Computed values

formula, case, theory, remark, Zn 2p core-level binding energy shift relative to the Zn average in the defect-free film [eV]
amorphous indium zinc oxide with an atomic In:Zn ratio of 1:5, "Zn atom (neighbours O at 1.87, 1.93 and 2.15 Å; H at 1.76 Å; nearest metal Zn at 2.58 Å; 1.76 Å from the defect) at an O vacancy holding one H (charge -1; as H on metal; the missing O was bonded to 4 Zn; nearest metals Zn at 1.9 Å, Zn at 1.9 Å, Zn at 2.0 Å, Zn at 2.5 Å and In at 3.0 Å)", r²SCAN ΔSCF, "not checked against measurements; a learned potential made the glass; it may ionize in a larger cell; metals trap two of the electrons, and in HSE06 such forms are almost never as stable as charge +1; without the cell's charged background, about 0.2 eV higher per unit of positive charge", 0.51